Simulation summary

compound  space group  system  functional  work function Φ [eV]
Mg4Hg2Si  P4/mmm, #123  (112) surface plane  r²SCAN  3.96